Computed values

r2SCAN+rVV10 run on Cr(CO)6 adsorbed on Si(100)-(2×1) with one OH and one H per dimer, all OH on the same side of the row, 0.85 intact molecules per nm² (remark: the clean slab may have lower forms) finished: vacuum level shift on adsorption = 0.03 eV